Within OFR2, Lu substituting for Yb (Lu_Yb) in Ir2Yb [Fd-3m] (1/8 substitution) (remark: doubtful: it includes the strain energy of another functional's geometry) is found to have a substitutional energy of -0.58 eV.
Zn substituting for In (Zn_In) in Ga3InN2Sb2 [C2] (1/4 substitution) was studied in GAM, where its substitutional energy equals 0.24 eV.
Within DFT (r2SCAN), Pb substituting for Al (Pb_Al) in β1-AlCu3 [Fm-3m] (1/8 substitution) is found to have a substitutional energy of 2.24 eV.
Within hybrid DFT (HSE06), Bi substituting for Se (Bi_Se) in AuTlSe [C2/m] (1/12 substitution) (remark: doubtful: it includes the strain energy of another functional's geometry) is found to have a substitutional energy of 1.61 eV.
Au substituting for Mg (Au_Mg) (site 5 of 5) in InMg5 [C2] (1/50 substitution) was studied in DFT-PBEsol, where its substitutional energy equals -0.98 eV.
Rh substituting for Pt (Rh_Pt) in PtFr2H2 [I4/mmm] (1/5 substitution) was studied in r2SCAN+rVV10, where its substitutional energy equals 2.23 eV.
Br substituting for Te (Br_Te) (site 3 of 3) in GeBi4STe6 [P-3m1] (1/18 substitution) was studied in rVV10, where its substitutional energy equals -0.56 eV.
Within DFT-PBEsol, Sb substituting for S (site 1 of 2) in HgZn5S4Te2 [R3] (1 in 8) is found to have a substitutional energy of 2.23 eV.
As substituting for Te (As_Te) (site 2 of 3) in Pb2SeTe [Pm] (1/6 substitution) was studied in DFT-PBEsol (remark: doubtful), where its substitutional energy equals 1.03 eV.
Within DFT-PBEsol, Li substituting for Mg (Li_Mg) (site 2 of 3) in Ga3InMg4Ba2 [P-4m2] (1/16 substitution) is found to have a substitutional energy of 0.40 eV.
Bi substituting for Nb (Bi_Nb) in β-diniobium carbide (1/18 substitution) was studied in hybrid DFT (HSE06), where its substitutional energy equals 4.91 eV.
Pt substituting for Ni (Pt_Ni) (site 2 of 2) in Ni6MnSb [P-6m2] (1/18 substitution) was studied in PET-OMat-S (machine-learned potential) (remark: not the ground state), where its substitutional energy equals -0.19 eV.
Within SCAN, Rb substituting for Ba in BaSi2 [P4332] (1 in 8) (remark: doubtful: it includes the strain energy of another functional's geometry) is found to have a substitutional energy of 1.52 eV.
Within DFT (r2SCAN), Pb substituting for Ta (Pb_Ta) (site 2 of 2) in 6R-tantalum disulfide (1/8 substitution) (remark: doubtful: it includes the strain energy of another functional's geometry) is found to have a substitutional energy of 4.93 eV.
Within DFT (r2SCAN), Ag substituting for Ta (Ag_Ta) (6-fold site) in Ta3B2 [P4/mbm] (1/24 substitution) is found to have a substitutional energy of 4.74 eV.
Within hybrid DFT (HSE06), Sc substituting for Ag (Sc_Ag) in silver indium telluride (AgInTe2) [I-42d] (1/8 substitution) is found to have a substitutional energy of -0.10 eV.
Within PET-OMAD-S (machine-learned potential), As substituting for C (As_C) in B6C [R-3m] (1/8 substitution) is found to have a substitutional energy of -0.34 eV.
Within PET-OMat-S (machine-learned potential), Zn substituting for Co (Zn_Co) in Hg2CuTi-type CoMn2Ge (1/8 substitution) is found to have a substitutional energy of 1.52 eV.
Ni substituting for Zn (Ni_Zn) (next to 1 W, 5 Zn and 8 Zr) in Zn3WZr4 [P4/mmm] (1/12 substitution) was studied in DFT-PBEsol, where its substitutional energy equals 0.16 eV.
Vanadium substituting for Mo in Mo2NbSi6 [C222] (1/8 substitution) was studied in MACE-MPA-0 (machine-learned potential), where its substitutional energy equals -0.03 eV.
La substituting for Ra in RaSrHfSnO6 [F-43m] (1 in 4) was studied in PET-MAD-S 1.6 (machine-learned potential) (remark: doubtful: the cell's symmetry or starting geometry may have kept it from a lower structure), where its substitutional energy equals -0.34 eV.
Pb substituting for In (Pb_In) (site 2 of 2) in InTlBr3 [R3] (1/6 substitution) was studied in DFT-PBEsol, where its substitutional energy equals 0.10 eV.
Within MS-PBEl, Rh substituting for Ga (Rh_Ga) in B2 GaCo (1/16 substitution) (remark: doubtful: it includes the strain energy of another functional's geometry) is found to have a substitutional energy of 1.40 eV.
Zn substituting for Ag (Zn_Ag) in AgPt3La4 [Pmm2] (1/4 substitution) was studied in hybrid DFT (HSE06), where its substitutional energy equals -0.13 eV.